First-principles data

Crystal	System	Theory	Remark	Energy of the initial state with respect to the neutral site plus free H2O [eV]	EFS − E(site⁰) − E(H2O, gas) [eV]
O vacancy near the interface of HfO2/SiO2 on the (110) surface of Si	0.5 Å into the amorphous SiO2 from interface 1, the upper (110) face of Si against SiO2, total charge 0, reaction: Si-Si + H2O → Si-OH + H-Si	HISS	one path at one site in one model; not checked against measurements	0.00	-0.74